Calculations on Rb3CeF6 in #225 with r2SCAN+U yield a magnetisation μ0M of 0.049 T.

With r2SCAN+U, we obtain for Ni2PuO6 in #58 a magnetisation μ0M of 0.46 T and a spin polarisation P(EF) of 100 %.

Calculations on K4NpPu3S8 in #166 with r2SCAN+rVV10 yield a magnetisation μ0M of 0.52 T.

Calculations on Sr2MnAlTe5 in #36 with r2SCAN+rVV10 yield a magnetisation μ0M of 0.16 T and a spin polarisation P(EF) of 94 %.

Calculations on NaMoF6 in #12 with r2SCAN+U yield a magnetisation μ0M of 0.088 T.

With r²SCAN, we obtain for Sc6Mn2Ga in #71 a magnetisation μ0M of 0.25 T and a spin polarisation P(EF) of -22 %.

Calculations on HfTiAu6 in #25 with r²SCAN yield a magnetisation μ0M of 0.033 T and a spin polarisation P(EF) of -10 %.

With r2SCAN+rVV10, we obtain for RbLiPuCl6 in P-31c a magnetisation μ0M of 0.17 T.

With r2SCAN+U, we obtain for Ce2Hf2O7 in Fd-3m a magnetisation μ0M of 0.15 T.

With r²SCAN, we obtain for Sc8CoSn2 in #71 a magnetisation μ0M of 0.19 T and a spin polarisation P(EF) of 3 %.

Calculations on Mn2Pd9Te in #123 with r²SCAN yield a magnetisation μ0M of 0.65 T and a spin polarisation P(EF) of -29 %.

Calculations on Na3GaNp3S8 in #166 with r²SCAN yield a magnetisation μ0M of 0.35 T and a spin polarisation P(EF) of 100 %.

Calculations on CuMnSnS4 in #74 with r²SCAN yield a magnetisation μ0M of 0.35 T and a spin polarisation P(EF) of 100 %.

With r²SCAN, we obtain for Pt2MnSi in Cmcm a magnetisation μ0M of 0.82 T and a spin polarisation P(EF) of 25 %.

With r²SCAN, we obtain for Ni2FeS4 in #227 a magnetisation μ0M of 0.19 T and a spin polarisation P(EF) of -58 %.

Calculations on Cs3LiPa3Se8 in #166 with r2SCAN+rVV10 yield a magnetisation μ0M of 0.068 T.